DFT results

Compound & Space group & System & Theory & Remark & Result \\
\hline
w-aluminum nitride & - & defect pair of a Zr atom occupying an Al lattice site and an Al-site vacancy, charge -1, spin 1/2, about C1 symmetry, nucleus: Al with 4 N at 1.86 to 1.89 Å, 1.89 Å from the atom with the most spin & PBEsol on HSE06 geometries & the sign means little, as η is near 1 & ²⁷Al quadrupolar coupling constant -4.03 MHz \\
α-aluminum oxide & No. 167 & defect pair of a Ge atom occupying an Al lattice site and a Mg atom occupying an Al lattice site, charge +1, spin 1/2, about C1 symmetry, nucleus: Al with 6 O at 1.79 to 2.22 Å, 2.22 Å from the atom with the most spin & HSE06 & HSE06, which gave the structure, may spread the hole too far & ²⁷Al quadrupolar coupling constant 4.99 MHz; EFG asymmetry parameter η 0.62; site spin magnetisation (Voronoi-cell integration) -0.001 electrons; site-projected net spin of s character (PAW sphere) -0.002 electrons; p-orbital spin population in the atom's PAW sphere -0.002 electrons; d contribution to the site's PAW-sphere spin magnetisation 0.001 electrons \\